First-principles data

With rev-vdW-DF2, we obtain for cyclo[C(CH3)(SiH3)CHCHCHCH]* on Si-terminated HfSi(210) (b < c < a setting) (remark: this method missed its lab check) an adsorption energy (negative values indicate binding) of -1.98 eV and a reaction energy to form it from the gases CH4, SiH4 and H2 of 4.62 eV.